Computed values

Mg4VO5 (I4/m), (001) facet, on: cation
functional: r2SCAN+U
adsorption energy of O on a metal or metalloid ion: -0.92 eV